Q: What does optB88-vdW give for K4BiSbO5 (Amm2, #38) (remark: doubtful: the cell and its end members may not have kept one structure)?
A: The ΔH_mix relative to K4Sb2O5 (Amm2) and K4Bi2O5 (Amm2) is 16.61 meV atom⁻¹.